Calculated properties

We ran r2SCAN+U on Cu3Co3Te2O12 (space group I2_13) and found that its conduction-band effective mass is 7.10 mₑ.
When C28H30N4NiO8 (space group P-1) is calculated with r2SCAN+rVV10, the conduction-band effective mass is 5.30 mₑ.
When NaBiMgCl6 (space group P-31c) is calculated with r2SCAN+rVV10, the conduction-band effective mass is 1.50 mₑ.
When NaCo2Mo2O10H3 (space group C2/m) is calculated with r2SCAN+U, the conduction-band effective mass is 6.10 mₑ.
When half-Heusler ThNiSn is calculated with r2SCAN meta-GGA, the conduction-band effective mass is 0.40 mₑ.
When AcInPuO6 (space group P-31c) is calculated with r2SCAN meta-GGA, the conduction-band effective mass is 23.00 mₑ.
We ran r2SCAN meta-GGA on Ba2Pb2YCu3O8 (space group P222_1) and found that its conduction-band effective mass is 0.95 mₑ.
We ran r2SCAN meta-GGA on AgAsO2 (space group C2) and found that its conduction-band effective mass is 1.50 mₑ.
We ran r2SCAN meta-GGA on NaCr3S5 (space group C2/m) and found that its conduction-band effective mass is 2.30 mₑ.
When K3Sc3ZrS8 (space group R-3m) is calculated with r2SCAN meta-GGA, the conduction-band effective mass is 0.90 mₑ.
We ran r2SCAN meta-GGA on Sc6SeO12 (space group R-3) and found that its conduction-band effective mass is 1.90 mₑ.
We ran r2SCAN meta-GGA on CeCrS3 (space group Pnma) and found that its conduction-band effective mass is 0.58 mₑ.
When Sr2RuH6 (space group Fm-3m) is calculated with r2SCAN meta-GGA, the conduction-band effective mass is 0.76 mₑ.
We ran r2SCAN+U+rVV10 on Cs2MoSCl5 (space group I4mm) and found that its conduction-band effective mass is 11.00 mₑ.
We ran r2SCAN+U+rVV10 on CsPmMnBr6 (space group P312) and found that its conduction-band effective mass is 1.30 mₑ.
When TiSn4O10 (space group P-1) is calculated with r2SCAN meta-GGA, the conduction-band effective mass is 2.10 mₑ.
When AgAuF5 (space group P-1) is calculated with r2SCAN meta-GGA, the conduction-band effective mass is 1.00 mₑ.
We ran r2SCAN meta-GGA on SmMoO4Br (space group P-1) and found that its conduction-band effective mass is 1.40 mₑ.
We ran r2SCAN+rVV10 on CsKTl2Cl8 (space group I-4) and found that its conduction-band effective mass is 0.86 mₑ.
We ran r2SCAN meta-GGA on Na2TaNbN4 (space group P2/m) and found that its conduction-band effective mass is 0.70 mₑ.
When marcasite-type RuSb2 is calculated with r2SCAN meta-GGA, the conduction-band effective mass is 0.74 mₑ.
We ran r2SCAN meta-GGA on Li4HfIrO6 (space group C2) and found that its conduction-band effective mass is 8.60 mₑ.
When K2NHS2O7 (space group P2_1/c) is calculated with r2SCAN meta-GGA, the conduction-band effective mass is 1.30 mₑ.
When In2S3 (space group Fddd) is calculated with r2SCAN meta-GGA, the conduction-band effective mass is 0.63 mₑ.